Calculated properties

formula; symmetry; case; theory; remark; formation energy [eV]
In4Te5S; Cm; neutral H interstitial, 30-atom cell, from the pure elements; PBE+D3; doubtful: it includes the strain energy of another functional's geometry; 0.21
Bi3Sb3Se4S2; P3m1, No. 156; neutral Sb on the Se site (site 2 of 4), 36-atom supercell, elemental reference states; LDA; doubtful: it includes the strain energy of another functional's geometry; 1.00
AlBNAs; Cm, No. 8; neutral Al on the As site, -1.5% biaxial strain in the (10-10) plane of the ordered structure, 36-atom supercell, referenced to the pure elements; PBE; doubtful: it includes the strain energy of another functional's geometry; 2.43
TaNbN; P31m, No. 157; neutral Ta-site vacancy, 27-atom supercell, elemental reference states; PBEsol; -; 3.01
CdZn2STe2; Cm, No. 8; neutral Te-site vacancy (next to 1 Cd and 3 Zn), 36-atom supercell, elemental reference states; PBEsol; -; 2.83
InGaTe2; P2/m, No. 10; neutral interstitial O, 24-atom supercell, elemental reference states; PBE; -; -1.09
CdHgS2; Cm; neutral S vacancy (next to 1 Cd and 3 Hg), under -2.4% of biaxial strain in the (10-10) plane, 32-atom cell, from the pure elements; SevenNet-0 (machine-learned potential); -; 0.94
RhCu5Al6; Pmmm, No. 47; neutral Rh on the Cu site (next to 8 Al and 6 Cu), 24-atom supercell, elemental reference states; PBEsol; -; -2.03
vacancy-ordered double perovskite Cs2SnI6; -; neutral Cs-site vacancy, 36-atom supercell, elemental reference states; vdW-DF-cx; doubtful: it includes the strain energy of another functional's geometry; 5.15
CaCl2-type GeO2; -; neutral Ge-site vacancy, (100) biaxial strain ε = -1%, 24-atom cell, Ge-rich limit; MACE-MPA-0 (machine-learned potential); -; 10.62
B1 LaAs; -; neutral La-site vacancy, As-rich environment, 54 atoms per supercell; PBE; doubtful: it includes the strain energy of another functional's geometry; 3.44
InAl2N3; Cm; neutral In vacancy (site 1 of 2), 36-atom cell, from the pure elements; SevenNet-0 (machine-learned potential); -; 5.45
HgZnSSe; R3m, No. 160; neutral Hg-site vacancy (site 2 of 4), 48-atom supercell, elemental reference states; PBEsol; -; 1.41
W2MoSi6; Fmmm, No. 69; neutral Si on the W site, 27-atom supercell, elemental reference states; PET-MAD-S 1.6 (machine-learned potential); -; 4.63
PtPdTe4; P2_1/c, No. 14; neutral Te-site vacancy (next to 1 Pd, 2 Pt and 1 Te), 24-atom supercell, elemental reference states; optB88-vdW; doubtful: it includes the strain energy of another functional's geometry; 1.33
Li3FeN2; C2/c, No. 15; neutral Fe-site vacancy, 24-atom supercell, elemental reference states; PBEsol; doubtful; 1.58
TiHfCN; R-3m, No. 166; neutral C-site vacancy, 32-atom supercell, elemental reference states; PET-OMAD-S (machine-learned potential); -; 1.59
ThTiB4; Cmmm, No. 65; neutral Ti-site vacancy, 24-atom supercell, elemental reference states; PET-MAD-S 1.6 (machine-learned potential); -; 3.35
BiSbSe3; -; neutral Sb on the Se site (next to 3 Sb) in a sheet, +1.5% in-plane biaxial strain, 35-atom supercell, referenced to the pure elements; RPBE; doubtful: it includes the strain energy of another functional's geometry; 1.23
CdZnTe2; P3m1, No. 156; neutral Te interstitial, 36-atom supercell, elemental reference states; SevenNet-0 (machine-learned potential); -; 1.04
GeSn3O8; P2/m, No. 10; neutral Sn-site vacancy (site 1 of 2), 48-atom supercell, elemental reference states; PBE; doubtful: it includes the strain energy of another functional's geometry; 11.92
LiAlNi4Se8; I-4m2; neutral Se vacancy (next to 1 Al and 3 Ni), 28-atom cell, from the pure elements; PBE; doubtful: it includes the strain energy of another functional's geometry; 1.15
Cu3In2AlO6; C2/m, No. 12; neutral O-site vacancy (next to 2 Al, 1 Cu and 1 In), 36-atom supercell, elemental reference states; vdW-DF-C09; doubtful: it includes the strain energy of another functional's geometry; 4.26
Mo4SSeTe6; P3m1; neutral Mo vacancy (site 2 of 4), 36-atom cell, from the pure elements; rev-vdW-DF2; -; 3.16